DFT results

monoclinic Zr₄S₅Se₃ [No. 6] was studied in PBE+D3(BJ), where its ⟨dNN⟩ (Zr site, 6-fold coordination) equals 2.605 Å.